formula & space group & system & method & remark & result \\
\hline
amorphous TiO$_{2}$ with 4.1×10¹⁴ OH/cm² & - & reaction O-H* + Si(nPr)(OMe)3 → O-Si(nPr)(OMe)2* + MeOH (Si(nPr)(OMe)3 = trimethoxy(propyl)silane), 1.46 nm² surface unit cell & optB88-vdW//r2SCAN+rVV10 & not checked against measurements; one patch of a glass that a learned potential made & ΔE$_{rxn}$ (separated reactants → adsorbed products) -0.94 eV; E(separated products) − E(separated reactants) -0.44 eV; ΔE$_{rxn}$ (separated reactants → separated products, surface annealed) -0.63 eV; energy required to desorb the gaseous product 0.50 eV \\
gallium zinc oxide (amorphous, 1 Ga per 2 Zn) & - & O atom (neighbours Zn at 1.90 Å (which has 3 O), Zn at 1.97 Å (4 O), Zn at 2.01 Å (4 O), Zn at 2.04 Å (3 O); 2.48 Å from the defect) at an O vacancy (charge +1; the missing O was bonded to 4 Zn; nearest metals Zn at 1.7 Å, Zn at 1.7 Å, Zn at 2.2 Å, Zn at 3.2 Å and Zn at 3.3 Å) & DFT (r2SCAN) & a learned potential made the glass; the structure isn't a minimum in HSE06; this form is never the stable one in HSE06 & N$_{s}$↑ − N$_{s}$↓ in the atom's PAW sphere 0.004 electrons; p component of the local spin magnetization in the PAW sphere 0.052 electrons \\
intermetallic Al$_{2}$Lu & Fd$\bar{3}$m & off-center Cl on Al's site & RPBE + defect scattering theory & not checked against measurements & Δρ$_{0}$/c in the dilute limit 29.2 μΩ cm per at.% \\
CH$_{2}$CCH$_{2}$(ads) on β-Mo$_{2}$N(001) (Mo/N-term.) & - & - & detailed balance with unit sticking on r2SCAN+rVV10//rev-vdW-DF2 & the same calculation in rev-vdW-DF2 missed its lab check on binding energies & log10 of the rate constant for desorption in s⁻¹ at 200 °C -16.4; log10 of the rate constant for desorption in s⁻¹ at 300 °C -10.4; log10 of the rate constant for desorption in s⁻¹ at 400 °C -6.2 \\
prereactive complex in the gas-phase abstraction reaction of TaBr$_{5}$ with CH$_{3}$ forming TaBr$_{4}$ and CH$_{3}$Br & - & multiplicity = 2 & ωB97X-D3(BJ) & - & ΔS(298 K, 1 bar) relative to separated reactants -118.1 J/(mol K); additional inter-reactant Ta–C bond distance 2.83 angstrom; order of the additional tantalum-carbon bond between the two reacting species from Mayer analysis 0.41; Hirshfeld charge of the first reactant fragment -0.11 e; N$_{α}$ − N$_{β}$ on the first reactant fragment 0.24 \\
an N dangling bond (backed by two Si) near the interface of Si3N4 on the polar faces of Al0.25Ga0.75N & - & 4.8 Å into the amorphous Si3N4 from interface 2, the N face, (000-1), of Al0.25Ga0.75N against Si3N4, total charge 0, reaction: N• + H2 → N-H + H & LC-ωPBE + transition-state theory with a kT/h prefactor & one path at one site in one model; not checked against measurements & log10(k$_{reverse}$ [s⁻¹]) at 125 °C, incl. ZPE 4.7; log10(k$_{reverse}$ [s⁻¹]) at 400 °C, incl. ZPE 8.3 \\
gallium nitride GaN & - & nitrogen vacancy, total spin moment of 0 μB in the +3 charge state and 1 μB in the +2 charge state & DD-r2SCAN & one charge is never the lowest (negative U) & mass-weighted displacement ΔQ between charge states +3 and +2 3.76 amu^½ Å; largest shift in atomic position between the relaxed +3 and +2 charge states 0.22 angstrom \\
amorphous In-Ga-Zn-O (In:Ga:Zn = 2:1:3) & - & O atom (bonded to 3 In and 1 Ga; to 2 In and 1 Ga without the defect; 3.35 Å from the defect) at an O vacancy (charge 0; the missing O was bonded to 1 In, 1 Ga and 2 Zn; nearest metals Zn at 1.7 Å, In at 1.7 Å, Ga at 2.0 Å, Zn at 2.4 Å and Zn at 3.5 Å) & DFT (r2SCAN) & not checked against measurements; a learned potential made the glass; it may ionize in a larger cell; includes a lasting rearrangement of the glass; with the core hole its sign may differ & initial-state oxygen 1s core-electron binding energy minus its mean value in the film without defects -0.55 eV; ΔE$_{B}$(O 1s, initial state) with respect to the same site in the defect-free cell -0.09 eV \\
crystalline MgCl$_{2}$ & R-3m & etch reaction MgCl2(s) + 2 CH3OH(g) → Mg(OCH3)2(g) + 2 HCl(g) & HSE06-D3(BJ)//r2SCAN+rVV10 & only r2SCAN+rVV10 has a lab check's verdict & overall energy of reaction per atom etched 4.61 eV \\
gallium zinc oxide (amorphous, 2 Ga per 1 Zn) & - & Ga atom (bonded to 4 O at 1.82 to 1.88 Å), undefected host, quenched structure no. 2 & r2SCAN with semicore states & such values missed their lab check; a learned potential made the glass & ⁷¹Ga C_Q -15.0 MHz \\
indium zinc oxide (amorphous, 1 In per 5 Zn) & - & O atom (neighbours Zn at 1.95 Å (which has 4 O), Zn at 2.04 Å (5 O), Zn at 2.05 Å (4 O), Zn at 2.11 Å (4 O); 1.92 Å from the defect) at an O vacancy (charge +2; the missing O was bonded to 4 Zn; nearest metals Zn at 1.9 Å, Zn at 2.0 Å, Zn at 2.1 Å, Zn at 2.5 Å and Zn at 2.9 Å) & r2SCAN ΔSCF & not checked against measurements; a learned potential made the glass; without the cell's charged background, about 0.2 eV higher per unit of positive charge & O 1s BE shift vs. mean O BE of the defect-free film 0.69 eV \\
Σ11 (332)[1-10] symmetric tilt grain boundary in CsCl-type IrAl & - & - & DFT (r2SCAN) & - & largest interstitial site radius, taken to the nearest atomic centre rather than the atom's surface 2.03 angstrom \\
AlCl/Cu(111) & - & - & rev-vdW-DF2 & - & smallest bond length between Al of the adsorbate and Cu of the surface 2.41 angstrom; Al-Cl bond length of the adsorbed species 2.10 angstrom \\
low quartz (SiO$_{2}$) & - & fluorine interstitial & DD-RSH-CAM & a lower state may be missing; the host's gap may be too wide; this method missed its lab check & ε(0/−1) − E$_{v}$ 4.43 eV; E$_{c}$ − ε(0/−1) 6.49 eV \\
polar orthorhombic Hf$_{0.5}$Zr$_{0.5}$O$_{2}$ (space group 29) with a cation-site Ce fraction of 6.25% & - & film orientation (111), biaxial strain 0%, one Hf$_{15}$Zr$_{15}$Ce$_{2}$O$_{64}$ SQS, switching path: uniform, via Pbcm, oxygen through the cation planes & DFT (PBEsol) & the same calculation in r2SCAN+rVV10 missed its lab check; real films switch at far lower fields & forward intrinsic coercive field (maximum-slope estimate from the switching path) 15.9 MV/cm; intrinsic coercive field for backward switching, from the steepest slope of the energy path 16.1 MV/cm \\
orthorhombic Pca2_1 Hf$_{0.5}$Zr$_{0.5}$O$_{2}$:Sc (6.25% of cation sites) with compensating vacancies on 1.56% and additional uncompensated vacancies on 1.56% of the O sites & - & at zero stress, single quasirandom Hf$_{15}$Zr$_{15}$Sc$_{2}$O$_{62}$ supercell without domain walls, tensor axes: 1 long axis, 3 along P (P = 0 in fluorite) & DFT (LDA) & not checked against measurements & C44 84 GPa; C55 88 GPa; C66 124 GPa \\